B2GP-PLYP-D3(BJ)//ωB97X-D3(BJ) gives the gas-phase dissociation Ag(MeCp) → Ag + MeCp (remark: not checked against measurements) a bond dissociation energy D_0 of 1.53 eV.
PBE0-D3(BJ)//ωB97X-D3(BJ) gives the gas-phase dissociation Ta(NtBu)H3 → Ta(NtBu)H2 + H (remark: not checked against measurements) a bond dissociation energy D_0 of 3.29 eV.